| Formula | Space group | System | Functional | Remark | Total spin magnetic moment of the cell [μB] | Maximum spin magnetic moment on a single atom [μB] |
|---|---|---|---|---|---|---|
| ordered Ga₀.₅Al₀.₅N | #26 | Hg_Ga center, 1 in 8 | revTPSS | - | 1 | 0.188 |
| spinel sodium tungstate | - | Na_W⁰ center, 56-atom cell | vdW-DF-C09 | - | 5 | 1.157 |
| SrPbTi₂O₆ | #107 | Ag_Pb center, 1 in 4 | GGA-PBE | doubtful | 0.416 | 0.061 |
| NiFeSb | #160 | Ag_Ni center, 1 in 8 | vdW-DF | doubtful | 0.045 | 3.013 |
| Zn₂GaAl₃O₈ | #8 | V_Zn⁰ center (site 2 of 2), 28-atom cell | DFT-LDA | - | 2 | 0.378 |
| inverse spinel magnesium orthotitanate | #74 | V_O⁰ center (next to 3 Mg and 1 Ti), 28-atom cell | GGA-PBE | doubtful: the moment doesn't fit the electron count, so bands are partly filled on this k-mesh | 1.481 | 0.201 |
| Mg₂ZnO₃ | #164 | V_Zn⁰ center, 24-atom cell | r²SCAN | - | 2 | 0.233 |
| PbFCl-type barium hydride chloride | - | V_H⁰ center, 24-atom cell | GGA-PBEsol | - | 1 | 0.029 |
| Al₃As₂Sb | #156 | Sn_Sb center, 1 in 4 | mBJ | doubtful: the moment doesn't fit the electron count, so bands are partly filled on this k-mesh | 0.556 | 0.194 |
| rutile titanium dioxide | - | Ta_Ti center, under -1% of biaxial strain in the (001) plane, 25% Ta | GGA-PBEsol | doubtful: the moment doesn't fit the electron count, so bands are partly filled on this k-mesh | 0.887 | 0.222 |
| MnHg₂S₃ | #119 | Se_S center (next to 2 Hg and 2 Mn), 1 in 12 | GGA-PBE | - | 0.000 | 4.122 |
| SnSb₂Te₄ | - | In_Sn center in a sheet, 1 in 4 | GGA-PBEsol | doubtful | 0.252 | 0.036 |
| In₃Ga₂Al₃N₈ | #6 | C_N center (site 5 of 8), 12.5% C | r2SCAN+D4 | doubtful | 0.123 | 0.063 |
| Cs₂PdC₂ | #164 | Ga_C center, 1 in 12 | DFT-LDA | - | 1 | 0.221 |
| InGaAl2O6 | R3 | Sn substituting for In, 1 in 4 | r²SCAN | - | 0.926 | 0.306 |
| Ba3TiMoO8 | R3m | neutral Ba vacancy (6-fold site), 26-atom cell | GGA-PBE | - | 2 | 0.621 |